zeta′-SnAu5, Mn_{Au} defect (next to 9 Au and 3 Sn), 1 in every 20 substituted; AM05 (remark: doubtful); mean density of states in a window of roughly ±0.4 eV centred on EF: 0.311 states/eV per atom; net spin magnetization integrated over the cell: 4.72 Bohr magnetons
Sn2NiMg (Cmmm), (1 0 0) surface plane, 4.6 Å thick layer; GAM (remark: doubtful: it includes the strain energy of another functional's geometry); surface energy σ: 0.64 J/m²
B4PAsSb2 (R3m), (11-20) surface plane, 3.5 Å thick layer; r²SCAN+SOC (remark: doubtful: it includes the strain energy of another functional's geometry); surface energy σ: 0.88 J/m²
IrSrSi (P213), (0 0 1) surface plane, 12.9 Å thick layer; LDA (remark: doubtful: it includes the strain energy of another functional's geometry); surface energy σ: 1.35 J/m²
Sc2SbSe (C2/m); r2SCAN; cell parameter a: 6.928 Å; lattice constant b: 4.001 Å; length of lattice vector c: 6.990 Å; ρ: 5.278 g/cm3; average nearest-neighbor distance: 2.813 Å; mean bond length at the Sb site for 6-fold coordination: 2.891 Å
Si3GeSn2 (P3m1), neutral Si_{Sn} defect (site 4 of 4), relative to the pure elements, supercell of 36 atoms; PBEsol; E_form: -0.21 eV
HfTaSi (I4/mmm), (001) surface, 21.7 Å film; HSE06; work function: 3.18 eV
Ti5Sb (Cmmm), (1 0 0) surface plane, 12.0 Å thick layer; HSE06 (remark: doubtful: it includes the strain energy of another functional's geometry); surface energy σ: 1.75 J/m²
RuV2Ta (F-43m), (1 1 0) surface plane, 6.5 Å thick layer; HSE06; work function: 4.72 eV
Al3GaSb4 (P3m1), Cd_{Ga} defect, 1 in every 4 substituted; MVS; calculated largest eigenvalue gap in the neighborhood of the Fermi level: 1.346 eV; calculated HOMO-LUMO gap: 0.000 eV
Ir5Co (P-62m), (10-10) surface, 16.1 Å film; r2SCAN (remark: not the ground state; doubtful); work function: 4.96 eV
V9W4 (R-3m), neutral W vacancy (15-fold site), 52-atom cell, V-rich; HSE06 (remark: doubtful: it includes the strain energy of another functional's geometry); E_form: 5.36 eV
Cu2TeBr6 (R-3), sheet, 2 layers; HSE06+D3; average nearest-neighbor distance: 2.415 Å; thickness between the outermost atoms: 9.826 Å; mean interlayer spacing ⟨d⟩: 6.599 Å
RhAu2Zn3 (P4/mmm); PET-OMat-S (machine-learned potential); lowest Γ-point phonon frequency excluding acoustic modes (imaginary reported as negative): 45.57 cm^-1
Pd15Nb2HfSi3 (Cmmm); PET-OMAD-S (machine-learned potential); modulus of rigidity (Hill average): 74.03 GPa; Hill-averaged Young's modulus: 196.4 GPa; highest Gamma-point phonon wavenumber of the calculated cell: 346.2 cm^-1; formation energy referenced to the P4/mmm phases of NbPd5Si and HfPd5Si: -2.864 meV per atom; Voigt-Reuss-Hill Poisson ratio ν_VRH: 0.327; polycrystalline longitudinal elastic wave velocity vl: 5.175 km/s
Sr2GeO4 (I4/mmm), neutral H interstitial, 35-atom cell, from the pure elements; r2SCAN (remark: doubtful: it includes the strain energy of another functional's geometry); E_form: 2.57 eV
AlCr2 (P-3m1); MS-PBEl (remark: doubtful: it includes the strain energy of another functional's geometry); ΔEf: 0.00 eV/atom [expt.: AlCr2 (C11, I4/mmm): formation enthalpy -32.7 kJ/mol]
Cs2TeCl4Br2 (I4/mmm); PBEsol; effective mass of electrons: 0.52 m₀
NiY2BaO5 (Immm), (1 0 0) surface plane, 5.6 Å thick layer; PBEsol (remark: not the ground state); E_vac − E_VBM: 3.24 eV
Ta2MnIn (P4/mmm); r2SCAN; mean atomic volume: 17.0 Å3/atom
β1-AlCu3, Cd_{Al} defect, 12.5% Cd-doped; HSE06; mean density of states in a window of roughly ±0.4 eV centred on EF: 0.222 states/eV per atom
ZnBa2NAs (P21/m), (0 1 0) surface plane, 4.1 Å thick layer; HISS; electron affinity: 1.21 eV
GaPt9Mg2 (P4/mmm), neutral V_{Pt} defect (site 2 of 4), supercell of 24 atoms; OFR2; mean density of states in a window of roughly ±0.4 eV centred on EF: 0.693 states/eV per atom
CrAs2 (C2/m), (100) surface, 7.6 Å film; r2SCAN; surface energy σ: 0.60 J/m²
Ga2In3Te5 (C2/m), (1 0 0) surface plane, 10.9 Å thick layer; PBEsol; surface energy σ: 0.39 J/m²
Ga4Se3S (C2/m); PBEsol+D3; calculated largest eigenvalue gap in the neighborhood of the Fermi level: 1.060 eV; calculated HOMO-LUMO gap: 1.060 eV
InY3S (Cmcm), (1 0 0) surface plane, 7.8 Å thick layer; PBEsol; work function: 3.00 eV
Fe4S2TeSe (P4mm); r²SCAN-L; mean density of states in a window of roughly ±0.4 eV centred on EF: 0.726 states/eV per atom
AuTiZr2 (P4/mmm), neutral V_{Zr} defect, supercell of 32 atoms; r2SCAN; mean density of states in a window of roughly ±0.4 eV centred on EF: 0.809 states/eV per atom
Al3GaN2P2 (P3m1), (11-20) surface plane, 5.2 Å thick layer; PBEsol; electron affinity: 4.15 eV
Ba2NiTe4O10Cl2 (P-1), neutral Te vacancy (3-fold site), 38-atom cell, from the pure elements; PBEsol; E_form: 5.34 eV
TiHfN2 (P-3m1), (10-10) surface plane, 6.2 Å thick layer; LDA (remark: doubtful: it includes the strain energy of another functional's geometry); surface energy σ: 3.27 J/m²